Computed values

Task: estimate the r²SCAN result for a Zn atom (bonded to 5 O; 3.74 Å from the defect) at interstitial H (charge -1; as a hydroxyl; nearest metals Zn at 2.6 Å, In at 2.6 Å, In at 2.7 Å, Ga at 3.0 Å and In at 3.4 Å) in a-InGaZnO4 cooled at a rate of 270 × 10¹² K/s (remark: such values missed their lab check; a learned potential made the glass; metals trap two of the electrons, and in HSE06 such forms are almost never as stable as charge +1).
Answer: electric quadrupole interaction constant C_Q(⁶⁷Zn) 19.7 MHz and ηQ 0.89